DFT results

hexagonal Y$_5$Si$_3$ (P6$_3$/mcm) (species: S Se) was studied in r²SCAN, where its energy given off on taking up solid S equals 4.31 eV per S atom, its mass that the first step takes up as S equals 12.1 %, its energy given off on taking up solid Se equals 3.93 eV per Se atom and its mass that the first step takes up as Se equals 29.9 %.